Calculated properties

- a free-standing (-111) film of 6 cation layers cut from monoclinic (P21/c) ZrO2, bare, doped with 2 Y for Zr and 1 O vacancy per 44 Å² cell, dopants in the second cation layer: r2SCAN+rVV10 (remark: not checked against measurements; includes a move of the O vacancy to the surface) ΔE_sol (host + bixbyite Y₂O₃ → doped host + monoclinic ZrO₂) 0.151 eV per Y, ΔE_vac(doped) − ΔE_vac(undoped) with ΔE_vac taken as dopant-side face minus far face -0.39 eV